* La2AuSb (Cmcm, No. 63), antimony-121 Mössbauer spectra: r2SCAN+rVV10 isomer shift against InSb (Sb) 0.96 mm/s, quadrupole coupling (Sb) -0.56 mm/s, field gradient Vzz (Sb) 1.27 ×10²¹ V/m², field gradient's asymmetry (Sb) 0.47
* Pt3In2Sb (Cmcm, No. 63), antimony-121 Mössbauer spectra: r2SCAN meta-GGA isomer shift against InSb (Sb) 0.67 mm/s, quadrupole coupling (Sb) -1.34 mm/s, field gradient Vzz (Sb) 3.06 ×10²¹ V/m², field gradient's asymmetry (Sb) 0.01
* Ru2SbAs3 (Pm, No. 6), antimony-121 Mössbauer spectra: r2SCAN meta-GGA isomer shift against InSb (Sb) -0.01 mm/s, quadrupole coupling (Sb) 12.07 mm/s, field gradient Vzz (Sb) -27.5 ×10²¹ V/m², field gradient's asymmetry (Sb) 0.76
* Zr5SiSb3 (P63/mcm, No. 193), antimony-121 Mössbauer spectra: r2SCAN meta-GGA isomer shift against InSb (Sb) 1.83 mm/s, quadrupole coupling (Sb) 3.38 mm/s, field gradient Vzz (Sb) 7.70 ×10²¹ V/m², field gradient's asymmetry (Sb) 1